[harmonic transition-state theory on optB88-vdW//rev-vdW-DF2] reaction cyclo[C(CH3)CH2CH2CHCH]* → MeCpH* + H* on Ru(0001), MeCpH: 1-methylcyclopentadiene (remark: the same calculation in rev-vdW-DF2 missed its lab check on barriers): log10 of the forward rate constant in s⁻¹ at 200 °C = 9.6, log10 of the forward rate constant in s⁻¹ at 300 °C = 10.3, log10 of the forward rate constant in s⁻¹ at 400 °C = 10.8, log₁₀(k_−1/s⁻¹), reverse step, per site with θ = 1 for each reacting adsorbate, T = 300 °C = 5.9
[harmonic transition-state theory on rev-vdW-DF2] elementary step CH3N(CH2)CH3* + O* → CH3N(CH2)CH2* + OH* on Mo(110) (remark: this method missed its lab check on barriers): log₁₀(k1/s⁻¹), forward step, per site with θ = 1 for each adsorbed reactant, T = 200 °C = -0.1, log₁₀(k1/s⁻¹), forward step, per site with θ = 1 for each adsorbed reactant, T = 300 °C = 2.1, log₁₀(k1/s⁻¹), forward step, per site with θ = 1 for each adsorbed reactant, T = 400 °C = 3.6, log₁₀(k_−1/s⁻¹), reverse step, per site with θ = 1 for each reacting adsorbate, T = 300 °C = 7.1